the formation of CHOH* and O* from HCOOH* on the Ir(111) slab with EtCp preadsorbed at a surface density of 1.2 nm⁻² (1.61 nm² cell) was studied in optB88-vdW//rev-vdW-DF2 (remark: not checked against measurements), where its Δ_rE for separately adsorbed species equals 0.21 eV.
the elementary step cyclo[C(CH3)N(CH3)SiN(CH3)]* → SiN(C(CH3)(NCH3))(CH3)* on the Ni(111) surface was studied in RPBE//rev-vdW-DF2 (remark: not checked against measurements), where its Δ_rE for separately adsorbed species equals -0.95 eV.
Within RPBE//rev-vdW-DF2, the reaction Al(Me-amd)* → Al* + Me-amd* on Al-terminated Ni2Al3(10-11) (Me-amd: N,N'-dimethylacetamidinate) (remark: this method puts whole depositions too far uphill) is found to have a Δ_rE for separately adsorbed species of -1.06 eV.
The reaction Si-O + H2 → Si-H + H-O of one molecule with one Si-O bond in SiO2 (amorphous, densified) (at one 1.61 Å bond picked as typical, with the attacked Si bonded to 4 O, and the leaving O to 2 Si at an angle of 142° to the bond) was studied in PBE0-D3(BJ) on r2SCAN+rVV10 geometries (remark: the same calculation in r2SCAN+rVV10 missed its lab check on reaction energies; the glass is a bond-switching model), where its energy change on reaction, starting from the free gas and the gas-free glass (negative when favoured) equals 1.67 eV.